Computed values

| formula | space group | method | phonon energy below which half of the resistivity at 77 K lies [meV] |
|---|---|---|---|
| LaRhSi | P213 | r²SCAN | 9.1 |